Computed values

formula & space group & method & remark & formation energy per atom [eV per atom] & expt. \\
\hline
monoclinic Na2KPdCl5F & Cm & r²SCAN+SOC & - & -1.60 & - \\
tetragonal Ti2Ru3Al & P4/mmm & DFT-PBEsol & - & -0.76 & - \\
orthorhombic Eu4SSe2Te & Cmmm & DFT-HSE06 & - & -2.18 & - \\
orthorhombic MgCa3O4 & Cmmm & DFT-r2SCAN & - & -3.10 & - \\
Ba3Sr & Cmmm & r²SCAN+SOC & - & 0.00 & - \\
monoclinic In5N2PSb2 & Cm & SevenNet-l3i5 (machine-learned potential) & - & 0.11 & - \\
monoclinic In2Ge2O7 & P2_1/c & DFT-r2SCAN & - & -1.83 & - \\
monoclinic Ba2Ca2IBr7 & Cm & PET-OMat-S+D3(BJ) (machine-learned potential) & - & -2.31 & - \\
orthorhombic Au2GeTe3 & Cmc2_1 & r²SCAN+D3(BJ) & doubtful: the cells may differ in a second way, such as a distortion that only some of them made, so their differences needn't come from the stated change & 0.03 & - \\
trigonal Ta2Si3C5 & P3m1 & OFR2 & - & -0.02 & - \\
monoclinic AlGaPSb & Cc & DFT (LDA) & doubtful: it includes the strain energy of another functional's geometry & -0.28 & - \\
cubic HgRhNiIn & F-43m & r²SCAN+rVV10 & - & -0.09 & - \\
CsRb2AuF4 & Imm2 & DFT-HSE06 & - & -2.09 & - \\
monoclinic RbKLiAs & P2_1/m & DFT-PBEsol & - & -0.44 & - \\
orthorhombic In3AlN2Sb2 & Pmm2 & AM05 & doubtful: it includes the strain energy of another functional's geometry & 0.12 & - \\
Ca3Hf2PbO9 & P-3m1 & DFT-r2SCAN & - & -2.88 & - \\
tetragonal MnCo5Pd2 & I4/mmm & MACE-MPA-0 (machine-learned potential) & - & 0.06 & - \\
tetragonal NiAu3 & P4/mmm & vdW-DF-C09 & - & 0.07 & - \\
monoclinic AgSn & P2_1/m & optPBE-vdW & - & 0.04 & - \\
monoclinic Li3ClIBr & Cc & r²SCAN+SOC & - & -1.78 & - \\
Sn2GeSi & P3m1 & PET-MAD-S 1.6 (machine-learned potential) & - & 0.13 & - \\
tetragonal V3Sn & P4/mmm & DFT-HSE06 & - & -0.13 & V3Sn (cubic, Pm-3n): formation enthalpy -66.9 kJ/mol (298 K) \\
monoclinic Sr2Ca2Cd2As2SbP & Cm & DFT-r2SCAN & - & -1.10 & - \\
rhombohedral La2ZnPdO6 & R-3 & DFT-HSE06 & - & -2.23 & - \\
HfNbVN3 & P312 & BEEF-vdW & - & -1.03 & - \\
rhombohedral Zr2InAs & R3m & DFT-HSE06 & - & -0.79 & - \\
cubic SrLu2O4 & Fd-3m & PBEsol+D3(BJ) & doubtful: it includes the strain energy of another functional's geometry & -3.45 & - \\
monoclinic ZnAl2Se2S2 & P2 & PET-OMat-S (machine-learned potential) & - & -0.91 & - \\
monoclinic K3Sc3Te5Se & Cm & PET-OMat-S (machine-learned potential) & - & -1.31 & - \\
monoclinic SrCu2In5 & C2/m & MACE-MPA-0 (machine-learned potential) & - & -0.18 & - \\
tetragonal Sr2RuAuSi2 & P-4m2 & DFT-PBEsol & - & -0.48 & - \\
orthorhombic TiRh2 & Cmmm & DFT-PBEsol & - & -0.72 & - \\